The point defect Ir_Co in CoNi3Ge2Si2 in #38 (1 of 4 replaced) was studied in DFT (r2SCAN), where its density of states within about 0.4 eV of the Fermi level equals 0.221 states/eV per atom.
K2PdF4 in #123 was studied in DD-PBE0 (remark: doubtful), where its calculated widest gap near the Fermi level equals 6.893 eV.
The point defect Va_Mo^0 in VMo2 in #139 (Mo-rich limit, 27-atom supercell) was studied in BEEF-vdW (remark: doubtful: it includes the strain energy of another functional's geometry), where its defect formation energy equals 3.82 eV.
Within optB86b-vdW, the point defect P_N (next to 2 Hf, 3 Sc and 1 Zr) in Sc4Hf3ZrN8 in #166 (1 of 16 replaced) (remark: doubtful: it includes the strain energy of another functional's geometry) is found to have a substitution energy of 3.71 eV.